First-principles data

- LuHSe in #194, carriers: holes: PBEsol, with the gap widened to HSE06's electronic permittivity with the gap widened to HSE06's 8.0, static permittivity with the gap widened to HSE06's 16.7
- LiBiO2 in Ibam: r²SCAN magnetic moment 0.00 μB per atom